| crystal | symmetry | system | theory | remark | result |
|---|---|---|---|---|---|
| PtTi3Si4 | Pm | neutral platinum monovacancy (V_Pt), 32-atom cell | r2SCAN | - | average DOS within approximately ±0.4 eV of the Fermi level 0.546 states/eV per atom |
| EuOF | R-3m | (0001)-oriented surface, 6.4 Å film | PBEsol+SOC | - | average DOS within approximately ±0.2 eV of the Fermi level 1.893 states/eV per atom; maximum spin magnetic moment on a single atom 6.009 Bohr magnetons; largest absolute orbital contribution to an atom's magnetic moment 1.263 Bohr magnetons |
| SnZnNbTi | Pmmm | neutral tin-on-zinc antisite defect (Sn_Zn), 32-atom cell | optPBE-vdW | - | average DOS within approximately ±0.4 eV of the Fermi level 0.536 states/eV per atom |
| Al2Ga8Zn | Cmmm | substitutional lead impurity at the aluminum site (Pb_Al), 1 in 6 | PBEsol | doubtful: the cells may differ in a second way, such as a distortion that only some of them made, so their differences needn't come from the stated change | average DOS within approximately ±0.4 eV of the Fermi level 0.362 states/eV per atom |
| InTi3S6 | P-3m1 | substitutional chlorine impurity at the sulfur site (Cl_S) (site 1 of 3), 1 in 24 | rVV10 | - | average DOS within approximately ±0.4 eV of the Fermi level 0.493 states/eV per atom |
| CoCrP2 | P21/m | (001) surface, 5.8 Å film | PBEsol | - | average DOS within approximately ±0.2 eV of the Fermi level 0.713 states/eV per atom; degree of spin polarisation around E_F -12.87 %; maximum spin magnetic moment on a single atom 0.725 Bohr magnetons |
| ordered GaP0.6As0.4 | Imm2 | (100)-oriented surface, 5.9 Å film | HISS | - | electron affinity 4.74 eV |
| BiY3O4Se2 | Amm2 | - | HSE06 | - | volume per atom 17.7 Å^3/atom |
| Hf2Pd9Bi | P4/mmm | neutral Pd vacancy (site 3 of 4), 24-atom cell | HSE06 | - | average DOS within approximately ±0.4 eV of the Fermi level 0.307 states/eV per atom |
| PoSe3 | Im-3m | - | r2SCAN | - | average DOS within approximately ±0.4 eV of the Fermi level 0.595 states/eV per atom |
| InTa2Se2S2 | Imm2 | - | PET-OMAD-S (machine-learned potential) | - | frequency of the lowest Γ-point optical mode (negative values denote imaginary frequencies) 42.76 cm⁻¹ |
| BiSrSe2F | - | substitutional titanium impurity at the bismuth site (Ti_Bi) in a sheet, 1 in 4 | r2SCAN+rVV10 | doubtful | electron work function 4.42 eV |